{"compound": "ordered Rb0.5Na0.5IO3", "space_group": "R3", "method": "r²SCAN", "fastest elastic wave speed in any crystal direction [km s⁻¹]": 3.68, "minimum sound velocity over all directions [km s⁻¹]": 1.64}